First-principles data

With PBEsol, we obtain for CaRu2SO5 (space group Cm) (remark: doubtful: the cell and its end members may not have kept one structure) an excess enthalpy over a mechanical mixture of P-31m CaRu2O6 and P-31m CaRu2S6 of 70.02 meV/atom.
Calculations on CaRu2S5O (space group Cm) with SevenNet-0 (machine-learned potential) (remark: doubtful: the cell and its end members may not have kept one structure) yield an excess enthalpy over a mechanical mixture of P-31m CaRu2O6 and P-31m CaRu2S6 of 89.79 meV/atom.